| Crystal | Symmetry | System | Functional | Remark | Substitutional energy [eV] |
|---|---|---|---|---|---|
| AlIn2Zr | #139 | Ga atom occupying an Al lattice site, 1 in 9 | r2SCAN+SOC | doubtful: it includes the strain energy of another functional's geometry | -0.21 |